Computed values

PET-MAD-S 1.6+D3(BJ) (machine-learned potential) gives the point defect v(Se)^{×} (site 2 of 4) in Se2S [P1] (36-atom cell, S-rich) a defect formation energy of 0.48 eV.

r²SCAN gives a neutral Cd-on-Zn antisite (site 1 of 5) in Cd2Zn5S6Se [R3m] (42-atom cell, from the pure elements) a defect formation energy of 0.34 eV.

GAM predicts that a neutral N interstitial in Al5N4P [I-4m2] (50-atom cell, from the pure elements) (remark: doubtful: it includes the strain energy of another functional's geometry) has a defect formation energy of 0.34 eV.

r2SCAN+D3(BJ) gives a neutral P vacancy in In3AlN2P2 [Amm2] (32-atom cell, from the pure elements) a defect formation energy of 1.27 eV.

PET-MAD-S 1.6+D3(BJ) (machine-learned potential) gives the point defect Li(i)^{×} in Pt5S4Se6 [P3m1] (60-atom cell, from the pure elements) a defect formation energy of -1.69 eV.

r2SCAN+SOC predicts that the point defect Sb(P)^{×} in BaSb2P [C2/m] (32-atom cell, from the pure elements) (remark: doubtful: it includes the strain energy of another functional's geometry) has a defect formation energy of 0.13 eV.

BEEF-vdW gives the point defect v(Y)^{×} (site 2 of 2) in Y2TeSe [R3m] (28-atom cell, from the pure elements) (remark: doubtful: it includes the strain energy of another functional's geometry) a defect formation energy of 1.33 eV.

PET-OMat-S (machine-learned potential) predicts that the point defect v(N)^{×} (site 6 of 7) in Hf2Zr4TiN7 [Cm] (42-atom cell, from the pure elements) has a defect formation energy of 3.55 eV.

r2SCAN+rVV10 gives the point defect Se(Cr)^{×} (site 1 of 3) in pseudo-hollandite TlCr5Se8 (28-atom cell, from the pure elements) (remark: doubtful: it includes the strain energy of another functional's geometry) a defect formation energy of 3.48 eV.

r2SCAN+SOC gives the point defect v(Al)^{×} (site 4 of 4) in AgAl7 [P4/mmm] (32-atom cell, Al-rich) (remark: doubtful: it includes the strain energy of another functional's geometry) a defect formation energy of 0.64 eV.

HSE gives the point defect N(i)^{×} in WGeAs [C2/m] (36-atom cell, from the pure elements) (remark: doubtful: it includes the strain energy of another functional's geometry) a defect formation energy of 1.75 eV.

PET-OMat-S (machine-learned potential) predicts that the point defect Sr(Ca)^{×} (next to 4 Ba and 8 Ca) in Ba4Sr4Ca5 [P-1] (26-atom cell, from the pure elements) has a defect formation energy of -0.03 eV.